{"formula": "CaTa2O6", "sg": "Pnma", "xc": "r2SCAN", "electronic contribution to the dielectric constant": 4.56, "minimum optical phonon frequency at q = 0 [1/cm]": 49, "wavenumber of the highest vibrational mode at the Brillouin zone center with TO–LO splitting [1/cm]": 906, "mean polar phonon frequency [1/cm]": 156}
{"formula": "KLaCdAs2", "sg": "Cmc21", "xc": "r2SCAN, of the electrons alone, at long wavelengths", "birefringence": 0.376, "optical refractive index": 3.140}